r2SCAN+rVV10 predicts that the band of the antisymmetric N-H stretch of weakly hydrogen-bonded NH2 bonded to Al and Hf (one mode per cell) at the reacting site after the step N-H* + Hf(NEtMe)4 → N-Hf(NEtMe)3* + HNEtMe on AlN(10-10) surface with each top-layer Al capped by one NH$_2$ and each top-layer N by one H (supercell cross-section 0.9 nm²) (remark: noisy force constants; the product may have lower forms) has a Cartesian force constant between the bond's two atoms (along the bond) of 37.9 eV/Å².